DFT results

[LAK on r2SCAN geometries] low-density amorphous InGaZnO4 (5.53 g/cm³), Ga atom (bonded to 4 O at 1.81 to 1.86 Å), sample 6, generated by quenching, no defect introduced (remark: such values missed their lab check; a learned potential made the glass): ⁷¹Ga quadrupolar coupling constant C_Q = 7.4 MHz
[RPBE-D3//r2SCAN+rVV10] HCOOH adsorbed on bare bixbyite Y2O3(111), coverage 0.52 per nm², reacted: split into CHO2 (on Y) and H (on O), 1 O-H bond opened (remark: other products may be lower): reaction energy for chemisorption from the gas, with reaction at the surface (negative = exothermic) = -2.89 eV
[ωB97M-V//r2SCAN+rVV10] atomic Cl adsorbed on zinc-blende ZnS(110), with one H2S for each top Zn, a third of them split into SH and H, coverage 0.82 per nm², reacted: on 1 Zn, H2S came loose from the slab, and in the surface 1 S-Zn bond opened (remark: not checked against measurements; the surface is metastable, as it has a lower form; other products may be lower): reaction energy for chemisorption from the gas, with reaction at the surface (negative = exothermic) = -1.52 eV
[harmonic transition-state theory on r2SCAN+rVV10//rev-vdW-DF2] elementary step cyclo[C(CH2CH3)(SiCl)CHCHCHCH]* → cyclo[C(CH2CH3)(Si)CHCHCHCH]* + Cl* on the Ni/Si-terminated NiSi(111) surface (remark: the same calculation in rev-vdW-DF2 missed its lab check on barriers; the surface itself rearranges; the barrier may be too low, as DFT didn't follow the whole path): 200 °C forward rate constant, log10(k/s⁻¹) = 7.3, 300 °C forward rate constant, log10(k/s⁻¹) = 8.2, 400 °C forward rate constant, log10(k/s⁻¹) = 8.8, common logarithm of the rate constant of the back reaction in s⁻¹ per site, at 300 °C and unit coverages = 2.4
[HSE06 on r2SCAN+rVV10 geometries] antipolar o-Hf0.5Zr0.5O2 (Pbca) with 6.25% Cr cation substitution compensated by 1.56% vacancies on the O sublattice, zero stress, one Hf15Zr15Cr2O63 special quasirandom structure (SQS) (remark: not checked against measurements): relative energy with respect to the ferroelectric Pca2_1 phase = -3.1 meV per formula unit
[r2SCAN on r2SCAN+rVV10 geometries] (101) face of alpha-cristobalite SiO2 carrying 4.9 hydroxyls per square nanometre as single silanols, surface O atom (bonded to Si, and to Zr of the adsorbate; 0.3 Å below the adsorbate-free surface's top heavy atom) beside the adsorbed product of the step O-ZrCl3* + NH3 → O-ZrCl2(NH2)* + HCl (earlier: ZrCl4 binds at O-H and loses Cl as HCl), adsorption density 0.61 nm⁻² (remark: the product may have lower forms): ground-state Bader charge of O = -1.45 e, Bader charge on O in the core-hole state, including the charge of the hole = -0.84 e
[HSE06 hybrid DFT] HfZrO4 (Pc, No. 7), platinum on the hafnium site, atomically ordered alloy, global-minimum geometry for each charge state q (remark: not checked against measurements): minimum principal component of the elastic dipole tensor for q = 0 (positive = expansive) = -3.5 eV, P_2 (q = 0), elastic dipole tensor eigenvalue with P_1 ≤ P_2 ≤ P_3 (positive for expansion) = 1.8 eV, elastic dipole tensor, max. principal value (q = 0, > 0 for expansion) = 9.1 eV
[ωB97M(2) with measured sublimation enthalpies and rev-vdW-DF2's formation energy of the solid] reaction Ni(iPr-dad)2(g) + 3 AlH3(N(CH3)3)(g) → NiAl3(s) + 4 CH3CH(CH3)NCH2(g) + 3 N(CH3)3(g) + 5/2 H2(g), iPr-dad: 1,4-diisopropyl-1,4-diazabutadiene (remark: the same calculation in ωB97M-V missed its lab check): enthalpy change of the reaction at 298 K = -0.44 eV
[r2SCAN+rVV10] Hf2Si2O5N2 in non-crystalline form, reaction Si-O + HF → Si-F + H-O of one molecule with one Si-O bond, at one 1.64 Å bond picked for a low transition state and for a low product, with the attacked Si bonded to 3 O and 1 N, and the leaving O to 1 Si and 2 Hf at angles of 90° and 138° to the bond, with the molecule beside it, before it reacts (remark: a learned potential made the glass): d(Si–O) between the attacked and leaving atoms = 1.66 Å, Si–F distance (attacked atom to the molecule's F) = 3.18 Å, F–H distance (F from the molecule, H the transferred atom) = 1.00 Å, r(leaving O···transferred H) = 1.46 Å
[rev-vdW-DF2] Ta((CH3)3CN)(N(CH3)2)N adsorbed on N-terminated ε-TaN(10-11): net charge of the adsorbed species by Bader analysis = -0.83 e, work function change upon adsorption at one adsorbate per 1.96 nm² = -0.55 eV, maximum harmonic vibrational wavenumber of the adsorbate = 3029 cm^-1
[HISS] 4H-SiC, sulfur on the silicon site, quasi-cubic Si site, spin moment 1 μB in charge state -1 and 0 μB in charge state -2 (remark: such values missed their lab check): emission linewidth at 0 K for hole capture by the -2 charge state = 0.44 eV
[ωB97M-V//r2SCAN+rVV10] amorphous HfO2 film surface with an areal OH density of 6.7/nm², tetrakis(dimethylamido)hafnium adsorbed on a full inhibitor layer of butylphosphonic acid (bound by BuPO3H2 + OH* → PC4H10O3* + H2O; 3.3 per nm²), surface cell area 1.19 nm² (remark: not checked against measurements; one patch of a glass that a learned potential made): adsorption energy for molecular (undissociated) adsorption, negative if favourable = -0.87 eV